With a mean-field microkinetic model on r2SCAN+rVV10//rev-vdW-DF2 (worse than guessing on published processes), we obtain for the TiN film grown by thermal ALD from sequential Ti(CH₃)Cl₃ and N₂H₄ exposures, in that order, on N/Ti-terminated TiN(100) (doses: 10 Pa for 2 s then 100 Pa for 10 s, with 5 s purges) (remark: this model missed its lab check; the model lacks some of a nitride's states, so a lack of growth may be false; growth from the precursor alone may be false; the model has no sink for the precursor's carbon, so any that stays limits growth; no growth of TiN; that may be false, as this functional puts deposition too far uphill) a net areal density of N atoms added per cycle at 100 °C of 0.00 atoms/nm², a net areal density of Ti atoms added per cycle at 100 °C of 0.00 atoms/nm², a net areal density of N atoms added per cycle at 200 °C of 0.00 atoms/nm², a net areal density of Ti atoms added per cycle at 200 °C of 0.00 atoms/nm², a net areal density of N atoms added per cycle at 300 °C of 0.00 atoms/nm² and a net areal density of Ti atoms added per cycle at 300 °C of 0.00 atoms/nm².